Computed values

Q: What does r2SCAN+rVV10 give for the reaction Hf(NMe2)4 → Hf(NMe2)3* + NMe2* (Hf(NMe2)4 = tetrakis(dimethylamido)hafnium) at a full inhibitor layer of dichlorodimethylsilane (bound by SiMe2Cl2 → SiC2H6* + 2 Cl*; 2.0 per nm²) on bare W(110) (1.48 nm² cell) (remark: the inhibitors move aside, over an unknown barrier)?
A: The reacting Hf-N distance at the transition state is 2.58 Å and the reacting N-W distance at the transition state is 2.20 Å.

Task: estimate the r2SCAN+rVV10 result for the reaction [C6H6N]* + Hf(MeCp)2Me2 → Me* + [C6H6N]Hf(MeCp)2Me (Hf(MeCp)2Me2 = dimethylbis(methylcyclopentadienyl)hafnium) at a full inhibitor layer of aniline (bound by aniline → C6H6N* + ½ H2; 5.4 per nm²) on bare (111) face of copper (1.48 nm² cell) (remark: a surface atom is drawn up, over an unknown barrier; an inhibitor lifts off the surface, over an unknown barrier; an unconfirmed saddle).
Answer: reacting Hf-N distance at the transition state 3.19 Å, reacting Hf-C distance at the transition state 3.25 Å, reacting C-Cu distance at the transition state 1.89 Å and reacting N-Cu distance at the transition state 1.83 Å